DFT results

MACE-MPA-0 (machine-learned potential) predicts that the (11-20) surface of BaPdNiGa (R3m) (8.6 Å film) has a γ_surf of 0.76 J/m^2.
DFT-LDA predicts that the (110) surface plane of orthorhombic Ca4AuSnN2 (Amm2, no. 38) (slab thickness = 7.1 Å) has a γ_surf of 1.35 J/m^2.
PET-OMat-S (machine-learned potential) gives the (11-20) surface plane of rhombohedral YNi4Ga2Al (R-3m, no. 166) (slab thickness = 6.0 Å) a γ_surf of 1.46 J/m^2.
GGA-PBEsol predicts that the (001) surface plane of monoclinic Pd2AsSe (P2_1/c, no. 14) (slab thickness = 11.4 Å) has a γ_surf of 0.93 J/m^2.
GGA-PBEsol gives the (001) surface plane of monoclinic Ti2NiP (P2_1/m, no. 11) (slab thickness = 12.9 Å) a γ_surf of 2.52 J/m^2.
HSE gives the (100) surface of Ag3PTe4 (Pmn21) (17.3 Å film) a γ_surf of 0.17 J/m^2.
r²SCAN+rVV10+SOC gives the (100) surface of In2GaAs2Sb (I-4m2) (4.3 Å film) (remark: doubtful: it includes the strain energy of another functional's geometry) a γ_surf of 0.54 J/m^2.
PET-OMat-S (machine-learned potential) predicts that the (10-10) surface of Zr3Ni4Si2 (P-62m) (16.3 Å film) has a γ_surf of 2.00 J/m^2.
PET-MAD-S 1.6 (machine-learned potential) gives the (010) surface of ZrTiTe3 (P21/m) (9.5 Å film) a γ_surf of 0.62 J/m^2.
r²SCAN+SOC gives the (100) surface of LaPd2SbP (P4/nmm) (8.9 Å film) a γ_surf of 0.94 J/m^2.
GGA-PBEsol gives the (100) surface of MgAgCu2 (I4/mmm) (9.6 Å film) a γ_surf of 1.28 J/m^2.
PET-OMAD-S (machine-learned potential) predicts that the (11-20) surface of MgLaPt4Al2 (R-3m) (10.7 Å film) has a γ_surf of 1.29 J/m^2.
HISS gives the (10-10) surface of Sc3Ir2In3 (P-62m) (12.8 Å film) (remark: doubtful: it includes the strain energy of another functional's geometry) a γ_surf of 1.74 J/m^2.
PET-OMat-S (machine-learned potential) gives the (100) surface plane of tetragonal ordered Mg0.2Hg0.4Zn0.4Te (I-4m2, no. 119) (slab thickness = 6.7 Å) a γ_surf of 0.20 J/m^2.
PET-OMAD-S (machine-learned potential) gives the (010) surface plane of monoclinic Ba2In2Bi2P (C2/m, no. 12) (slab thickness = 10.8 Å) a γ_surf of 0.58 J/m^2.
DFT-LDA gives the (110) surface plane of C1b NiMnSb (slab thickness = 4.1 Å) a γ_surf of 1.72 J/m^2.
PET-MAD-S 1.6 (machine-learned potential) predicts that the (110) surface of Cs2TiF6 (Fm-3m) (6.4 Å film) has a γ_surf of 0.19 J/m^2.
r²SCAN gives the (100) surface plane of tetragonal Nb7Ru (I4/mmm, no. 139) (slab thickness = 6.9 Å) a γ_surf of 2.47 J/m^2.
PET-OMat-S (machine-learned potential) predicts that the (100) surface of CeCoGeH (P4/nmm) (9.9 Å film) has a γ_surf of 1.21 J/m^2.
r²SCAN predicts that the (110) surface plane of cubic KVCl6 (F-43m, no. 216) (slab thickness = 6.8 Å) has a γ_surf of 0.05 J/m^2.
GGA-PBEsol gives the (001) surface of Tl2ZrBr6 (C2/m) (12.2 Å film) a γ_surf of 0.05 J/m^2.
HSE predicts that the (10-11) surface plane of rhombohedral YTi6Sn4 (R-3m, no. 166) (slab thickness = 9.6 Å) (remark: doubtful: it includes the strain energy of another functional's geometry) has a γ_surf of 1.65 J/m^2.
r²SCAN gives the (110) surface of Y5RuCu4 (P4/mmm) (4.8 Å film) a γ_surf of 1.16 J/m^2.
DFT-LDA gives the (001) surface plane of monoclinic RuAsTe (P2_1/c, no. 14) (slab thickness = 8.8 Å) (remark: doubtful: it includes the strain energy of another functional's geometry) a γ_surf of 1.28 J/m^2.
WC predicts that the (11-20) surface plane of trigonal HgGeSe (P3m1, no. 156) (slab thickness = 3.9 Å) (remark: doubtful: it includes the strain energy of another functional's geometry) has a γ_surf of 0.26 J/m^2.
MACE-MPA-0 (machine-learned potential) gives the (100) surface plane of orthorhombic HfTi2N (Cmmm, no. 65) (slab thickness = 9.1 Å) a γ_surf of 1.63 J/m^2.
r²SCAN+SOC predicts that the (10-10) surface plane of trigonal TiNb2Ru3 (P-3m1, no. 164) (slab thickness = 11.4 Å) has a γ_surf of 2.37 J/m^2.
SOGGA predicts that the (010) surface plane of monoclinic ScHf2Zr3N6 (C2/m, no. 12) (slab thickness = 4.8 Å) (remark: doubtful: it includes the strain energy of another functional's geometry) has a γ_surf of 3.39 J/m^2.
r²SCAN predicts that the (100) surface of LaAgCuGe2 (I-4m2) (6.4 Å film) has a γ_surf of 1.31 J/m^2.
BEEF-vdW gives the (10-11) surface plane of rhombohedral Y4Rh2Au (R-3m, no. 166) (slab thickness = 8.2 Å) (remark: doubtful: it includes the strain energy of another functional's geometry) a γ_surf of 1.08 J/m^2.
EAM (force field) predicts that the (110) surface plane of tetragonal Ta3WMo2 (P4/mmm, no. 123) (slab thickness = 4.5 Å) has a γ_surf of 2.15 J/m^2.
GGA-PBEsol gives the (11-20) surface plane of hexagonal Zr2Se (P6_3/mmc, no. 194) (slab thickness = 5.2 Å) a γ_surf of 1.57 J/m^2.